Cl-substituted rutile SnO2(110) (initially bare, 4.7 O/nm² replaced, 2 Cl per O), surface unit cell of 1.29 nm² / r2SCAN+rVV10 (remark: from a provisional projection; sensitive to the slab's thickness) / ⟨ICOHP⟩ of Cl–Sn bonds, added Cl bound to 1 Sn -5.67 eV / average Cl–Sn ICOBI of added Cl atoms coordinated to 1 Sn 0.76